First-principles data

Task: estimate the r²SCAN result for an indium-for-aluminum substitution in Sc-Zr-Al compound Sc9ZrAl2 (P4/mmm) (1/4 substitution).
Answer: DOS near E_F (about ±0.4 eV) 1.254 states/eV per atom

Task: estimate the r²SCAN result for a neutral O vacancy in YCu6O8 (Fm-3m) (60-atom cell).
Answer: DOS near E_F (about ±0.4 eV) 0.438 states/eV per atom

Task: estimate the PBEsol result for a germanium-for-gallium substitution (next to 1 Au and 2 Ga) in Sc-Au-Ga compound Sc3Au2Ga4 (C2/m) (1/16 substitution).
Answer: DOS near E_F (about ±0.4 eV) 0.488 states/eV per atom

Q: What does GAM give for a neutral Sr vacancy in Sr2Au4AgSn3 (P-4m2) (30-atom cell)?
A: The DOS near E_F (about ±0.4 eV) is 0.415 states/eV per atom.

Q: What does r2SCAN+rVV10 give for the scandium cobalt aluminum germanide Sc2CoAl4Ge2 (I4/mmm)?
A: The DOS near E_F (about ±0.4 eV) is 0.277 states/eV per atom.

Q: What does PBEsol give for an iron-for-copper substitution (site 3 of 3) in Ti-Cu-Zn compound TiCu3Zn4 (P4/mmm) (1/12 substitution)?
A: The DOS near E_F (about ±0.4 eV) is 0.565 states/eV per atom, the spin polarisation in the vicinity of the Fermi level is -10.64 %, the net spin magnetization integrated over the cell is 3.716 μB and the maximum atom-resolved spin moment is 2.547 μB.

Task: estimate the rev-vdW-DF2 result for Ni5AsSe2 (Fmmm).
Answer: DOS near E_F (about ±0.4 eV) 0.789 states/eV per atom

Task: estimate the r2SCAN+SOC result for a neutral missing yttrium atom in YAsTe (P4/nmm) (supercell of 48 atoms) (remark: doubtful: the cells may differ in a second way, such as a distortion that only some of them made, so their differences needn't come from the stated change).
Answer: DOS near E_F (about ±0.4 eV) 0.336 states/eV per atom

Task: estimate the r2SCAN-L result for the Pt-Au-Cu compound Pt3Au2Cu4 (C2/m).
Answer: DOS near E_F (about ±0.4 eV) 0.460 states/eV per atom

Q: What does r²SCAN give for CSi3 (Pmmn)?
A: The DOS near E_F (about ±0.4 eV) is 0.069 states/eV per atom.

Task: estimate the r²SCAN result for Bi substituting for Ag (3-fold site) in Ag5Pb2O6 (P-31m) (1 in 10).
Answer: DOS near E_F (about ±0.4 eV) 0.229 states/eV per atom

Task: estimate the rSCAN result for a neutral missing niobium atom (next to 1 C and 5 N) in TiNbCN (P4mm) (supercell of 32 atoms).
Answer: DOS near E_F (about ±0.4 eV) 0.347 states/eV per atom

Task: estimate the PBEsol result for a neutral Ag vacancy (site 4 of 6) in Ag15In4Sb (P4/mmm) (40-atom cell).
Answer: DOS near E_F (about ±0.4 eV) 0.306 states/eV per atom

Q: What does HSE06 give for Hf3PAs (Cmcm)?
A: The DOS near E_F (about ±0.4 eV) is 0.344 states/eV per atom.

Q: What does PBEsol give for the Nb-Mo compound Nb3Mo4 (R3m)?
A: The DOS near E_F (about ±0.4 eV) is 0.561 states/eV per atom.

Q: What does r2SCAN+rVV10 give for a phosphorus-for-sulfur substitution (site 4 of 8) in tantalum tungsten tin sulfide Ta2WSnS8 (P1) (1/16 substitution)?
A: The DOS near E_F (about ±0.4 eV) is 0.285 states/eV per atom.

Q: What does r²SCAN give for the Sc-Ni-Pt-Au compound ScNi3PtAu (R3m)?
A: The DOS near E_F (about ±0.4 eV) is 0.882 states/eV per atom, the modulus of rigidity (Hill average) is 80.09 GPa, the Young's modulus (Voigt–Reuss–Hill average) is 209.9 GPa, the VRH Poisson's ratio is 0.310, the longitudinal acoustic velocity (polycrystalline average) is 4.891 km/s and the shear sound speed (polycrystalline) is 2.565 km/s.

Task: estimate the LDA result for a neutral tellurium antisite on the hafnium site in HfZrCTe (P-3m1) (supercell of 32 atoms).
Answer: DOS near E_F (about ±0.4 eV) 0.291 states/eV per atom

Q: What does HSE06 give for Cl substituting for O (site 4 of 8) in NbWV2O8 (Cm) (1 in 24)?
A: The DOS near E_F (about ±0.4 eV) is 0.079 states/eV per atom, the spin polarisation in the vicinity of the Fermi level is 82.79 %, the net spin magnetization integrated over the cell is 16 μB and the maximum atom-resolved spin moment is 2.058 μB.

Task: estimate the BEEF-vdW result for Mn2Pt10AsP (I4/mmm).
Answer: DOS near E_F (about ±0.4 eV) 0.453 states/eV per atom, spin polarisation in the vicinity of the Fermi level 32.58 % and maximum atom-resolved spin moment 3.930 μB

Task: estimate the SOGGA result for the hafnium zirconium nitride Hf3ZrN2 (C2/m).
Answer: DOS near E_F (about ±0.4 eV) 0.696 states/eV per atom

Q: What does r2SCAN+SOC give for the copper titanium antimonide CuTi2Sb3 (P-4m2)?
A: The DOS near E_F (about ±0.4 eV) is 0.671 states/eV per atom.

Q: What does HSE12s give for the Mg-In compound Mg9In4 (I4/m)?
A: The DOS near E_F (about ±0.4 eV) is 0.346 states/eV per atom.

Q: What does HSE06 give for Mn substituting for Rh in La2IrRhP2O2 (P-4m2) (1 in 4)?
A: The DOS near E_F (about ±0.4 eV) is 0.175 states/eV per atom.

Task: estimate the HSE06+D3(BJ) result for a neutral sulfur antisite on the selenium site (site 2 of 5) in TaSn2SSe5 (P3m1) (supercell of 36 atoms).
Answer: DOS near E_F (about ±0.4 eV) 0.197 states/eV per atom

Task: estimate the HSE06 result for a zirconium-for-tungsten substitution in tungsten phosphide WP2 (Cmc21) (1/12 substitution).
Answer: DOS near E_F (about ±0.4 eV) 0.130 states/eV per atom

Task: estimate the BEEF-vdW result for the titanium iron silicide TiFeSi (Pnma).
Answer: DOS near E_F (about ±0.4 eV) 0.551 states/eV per atom

Task: estimate the r²SCAN result for a zirconium-for-titanium substitution in titanium iridium germanide TiIrGe (P63/mmc) (1/12 substitution).
Answer: DOS near E_F (about ±0.4 eV) 0.588 states/eV per atom

Q: What does LDA give for a vanadium-for-palladium substitution in pyrite-type PdSe2 (1/8 substitution)?
A: The DOS near E_F (about ±0.4 eV) is 0.616 states/eV per atom.

Task: estimate the r²SCAN result for a tin-for-indium substitution in barium indium antimonide BaIn2Sb (P4mm) (1/16 substitution).
Answer: DOS near E_F (about ±0.4 eV) 0.299 states/eV per atom

Task: estimate the HSEsol result for a bismuth-for-antimony substitution (5-fold site) in barium scandium palladium antimonide Ba2ScPd4Sb3 (P-4m2) (doped with 6.67% bismuth).
Answer: DOS near E_F (about ±0.4 eV) 0.407 states/eV per atom

Q: What does r²SCAN give for neutral interstitial argon in Y-Ga-Bi compound Y10Ga3Bi3 (P-62m) (supercell of 32 atoms)?
A: The DOS near E_F (about ±0.4 eV) is 0.650 states/eV per atom.